When SnMgSiGeN4 (Cm) (+2% biaxial strain in the (001) plane) is calculated with DFT-r2SCAN (remark: doubtful), the hole mass (harmonic mean over directions) is 0.675 m_e.
We ran DFT-PBEsol on MoLaNaO₅ (P4/nmm, no. 129) (remark: doubtful) and found that its hole mass (harmonic mean over directions) is 2.163 m_e.
We ran r²SCAN+D3(BJ) on LaBiAl2O6 (P42/mcm) (-3% biaxial strain in the (001) plane) and found that its hole mass (harmonic mean over directions) is 0.548 m_e, its energy relative to the unstrained cell is 24.70 meV/atom and its mean in-plane stress, positive in tension is -12.69 GPa.
When vacancy-ordered layered perovskite Bi₂Cs₃Br₉ (+4.5% uniaxial deformation along [1-100]) is calculated with DFT-PBEsol, the hole mass (harmonic mean over directions) is 1.053 m_e, the energy relative to the unstrained cell is 2.846 meV/atom and the uniaxial stress, positive in tension is 0.508 GPa.
We ran DFT-r2SCAN on 24R-SiC (R3m, no. 160) (pressurized to 16 GPa) and found that its hole mass (harmonic mean over directions) is 0.626 m_e. Measurements on SiC (α, P63mc) at ambient pressure find a hole mass of 1 m_e (weighted average).
When MnCdTe₂ (P-4m2, no. 115) is calculated with DFT-PBE (remark: doubtful), the hole mass (harmonic mean over directions) is 0.895 m_e.
We ran rev-vdW-DF2 on Mo₃WS₃Te₅ (Pm, no. 6) ((001) plane strained biaxially by +1.6%, remaining dimensions unchanged) and found that its hole mass (harmonic mean over directions) is 1.504 m_e, its energy relative to the unstrained cell is 6.285 meV/atom and its mean in-plane stress, positive in tension is 2.789 GPa.
We ran DFT-r2SCAN on W2MoO9 (Cmmm) (remark: doubtful) and found that its hole mass (harmonic mean over directions) is 1.847 m_e.
We ran DFT-PBEsol on BaSrTi2O6 (I4mm) (-1% uniaxial strain along [100]) (remark: doubtful) and found that its hole mass (harmonic mean over directions) is 1.120 m_e.
We ran DFT-PBEsol on AlInO₃ (R32, no. 155) (under biaxial strain of -2.25% in the (11-20) plane) (remark: doubtful) and found that its hole mass (harmonic mean over directions) is 1.265 m_e.
When Sr2OCl2 (Cmmm) (on the lattice of Sr2OBr2) is calculated with DFT-r2SCAN, the hole mass (harmonic mean over directions) is 2.471 m_e.
When Al₂GaP₃ (I-4m2, no. 119) is calculated with LDA (VWN), the hole mass (harmonic mean over directions) is 0.291 m_e.
We ran GLLB-SC on Zn₂Cd₂SeSTe₂ (P3m1, no. 156) and found that its hole mass (harmonic mean over directions) is 0.266 m_e.
We ran rev-vdW-DF2 on clinopyroxene MgGeO3 (C2/c) (at 6 GPa) and found that its hole mass (harmonic mean over directions) is 1.984 m_e.
When GeTi₃O₈ (Cmmm, no. 65) is calculated with rev-vdW-DF2, the hole mass (harmonic mean over directions) is 2.064 m_e.
We ran DFT-PBEsol on BaTe₂ (I4/mcm, no. 140) (remark: doubtful: the gap is so narrow that the bands may be inverted) and found that its hole mass (harmonic mean over directions) is 0.363 m_e.
When Hf₃N₂O₃ (Cmcm, no. 63) (+2.25% uniaxial deformation along [001], cell otherwise fixed) is calculated with DFT-r2SCAN, the hole mass (harmonic mean over directions) is 0.975 m_e, the energy relative to the unstrained cell is 6.821 meV/atom and the uniaxial stress, positive in tension is 7.187 GPa.
We ran LAK on ScY₂LaO₆ (P3m1, no. 156) (remark: doubtful) and found that its hole mass (harmonic mean over directions) is 1.711 m_e.
We ran GFN1-xTB (tight binding) on B₃N₂P (Imm2, no. 44) (+1.6% uniaxial deformation along [100]) (remark: doubtful) and found that its hole mass (harmonic mean over directions) is 0.472 m_e.
We ran DFT-PBEsol on GaYSc₂N₄ (Pmmm, no. 47) and found that its hole mass (harmonic mean over directions) is 0.347 m_e, its shear modulus (Hill average) is 115.8 GPa, its Young's modulus (Hill average) is 290.8 GPa, its Poisson's ratio (Hill average) is 0.255 and its longitudinal speed of sound in a polycrystal is 8.041 km/s.
When TaGaC₂ (P6₃mc, no. 186) is calculated with revTPSS, the hole mass (harmonic mean over directions) is 2.815 m_e.
When ZrGeO4 (P2/c) is calculated with LDA+U (remark: doubtful), the hole mass (harmonic mean over directions) is 2.391 m_e.
We ran DFT-PBEsol on SiGe (P6₃mc, no. 186) (under biaxial strain of -1.5% in the (0001) plane) (remark: doubtful: the gap is so narrow that the bands may be inverted) and found that its hole mass (harmonic mean over directions) is 0.118 m_e.
When Sb₂AsPO₁₀ (C2, no. 5) (-2.25% uniaxial deformation along [001], cell otherwise fixed) is calculated with DFT-PBE, the hole mass (harmonic mean over directions) is 2.250 m_e, the energy relative to the unstrained cell is 5.321 meV/atom and the uniaxial stress, positive in tension is -5.236 GPa.